## trigonal Ca2F2Se (P-3m1)
SevenNet-l3i5 (machine-learned potential) results
bulk modulus K: 55 GPa

## orthorhombic GeScSi (Cmcm)
PET-MAD-S 1.6 (machine-learned potential) results
bulk modulus K: 85 GPa

## CaLaAuZn (F-43m)
GGA-PBEsol results
bulk modulus K: 59 GPa

## Sc3Te2S2 (C2/m)
MACE-MPA-0 (machine-learned potential) results
bulk modulus K: 50 GPa

## tetragonal intermetallic CoRu2Cu (P4/mmm)
GGA-PBEsol results
bulk modulus K: 265 GPa

## tetragonal yttrium manganese tin silicide YMn2SnSi (I4mm)
MACE-MPA-0 (machine-learned potential) results
remark: not the ground state
bulk modulus K: 81 GPa

## monoclinic Al5As2GaNP3 (Pm)
GFN1-xTB (tight binding) results
bulk modulus K: 69 GPa

## rhombohedral F2HTl (R-3m)
DFT-LDA results
bulk modulus K: 35 GPa

## tetragonal intermetallic Ni3Al (I4/mmm)
HISS results
remark: doubtful: it relaxed to a cell whose proportions differ from the given one's by over 8%
bulk modulus K: 202 GPa
experimental value: Ni3Al (Pm-3m): bulk modulus = 179 GPa (from single-crystal elastic moduli)

## orthorhombic intermetallic BaZnHgGa2 (Imm2)
HSE results
bulk modulus K: 46 GPa

## hexagonal intermetallic CrCo7 (P-6m2)
DFT-LDA results
remark: doubtful
bulk modulus K: 270 GPa

## monoclinic Cd6S2Se3Te (Cm)
Stillinger-Weber (force field) results
bulk modulus K: 54 GPa

## PbCd4Se5 (I4/mmm)
PET-MAD-S 1.6 (machine-learned potential) results
bulk modulus K: 58 GPa

## trigonal Ac2Br2Si (P-3m1)
rev-vdW-DF2 results
bulk modulus K: 25 GPa

## tetragonal Lu2O2Sb (I4/mmm)
GGA-PBEsol results
bulk modulus K: 84 GPa

## monoclinic intermetallic V8CrW (C2/m)
MACE-MPA-0 (machine-learned potential) results
bulk modulus K: 216 GPa

## VTa8 (I4/mmm)
PET-OMat-S (machine-learned potential) results
bulk modulus K: 186 GPa

## Zn8SeTe7 (Fmm2)
MACE-MPA-0 (machine-learned potential) results
bulk modulus K: 46 GPa

## Al3ScO6 (R-3)
r²SCAN results
bulk modulus K: 219 GPa

## triclinic sodium copper iodide NaCuI6 (P-1)
r²SCAN results
bulk modulus K: 7 GPa

## rhombohedral zinc telluride ZnTe (R-3m)
r2SCAN+D3(BJ) results
bulk modulus K: 26 GPa
experimental value: ZnTe (F-43m): bulk modulus = 50.9 GPa

## orthorhombic vanadium molybdenum silicide V2MoSi (Ama2)
SevenNet-0 (machine-learned potential) results
bulk modulus K: 214 GPa

## rhombohedral calcium molybdenum tungsten oxide Ca6MoW3O18 (R3)
MACE-MPA-0 (machine-learned potential) results
bulk modulus K: 73 GPa

## Zr3TiAs4 (P3m1)
GGA-PBEsol results
bulk modulus K: 129 GPa